DFT results

| Formula | Symmetry | System | Functional | Calculated maximum gap around the Fermi energy [eV] | Calculated HOMO-LUMO energy gap ΔE$_{HL}$ [eV] |
|---|---|---|---|---|---|
| ordered Hf$_{0.5}$Zr$_{0.5}$O$_2$ | No. 11 | neutral O monovacancy (site 4 of 4), supercell size: 24 atoms | HSE06@PBE | 3.583 | 2.004 |